Pb1 Sn1 Te2, slab cut parallel to the (110) plane, ≈10-Å-thick layer, film plane {100} in the underlying cubic frame, outermost Sn exchanged for Cd / r2SCAN (remark: doubtful) / work function: 4.69 eV
HfSnS2Se2, sheet / PBEsol (remark: doubtful) / work function: 5.94 eV